DFT results

crystal	space group	functional	remark	mixing energy relative to BeHg4Se3Te2 and BeHg4Se3S2 in the Imm2 structure [meV atom⁻¹]
Be2Hg8Se6TeS3	C2	B1WC	doubtful: it includes the strain energy of another functional's geometry	5.259